DFT results

formula & system & functional & remark & result \\
\hline
amorphous In$_{3}$GaZn$_{2}$O$_{8}$ with an amorphous HfO$_{2}$ overlayer & model's only Ga atom bonded to six O in the amorphous In3GaZn2O8 in a stack & PBEsol on HSE06 geometries & atoms' shifts narrowly missed their lab check; one small model of the interface & initial-state Ga 2p BE shift vs. the mean BE inside a-In$_{3}$GaZn$_{2}$O$_{8}$ 0.00 eV \\
SiO$_{2}$/GaN (polar faces) & model's only Ga atom bonded to three N in the GaN in a stack & PBEsol on HSE06 geometries & atoms' shifts narrowly missed their lab check; one small model of the interface & initial-state Ga 2p binding-energy shift (relative to the mean line inside the GaN) 0.74 eV \\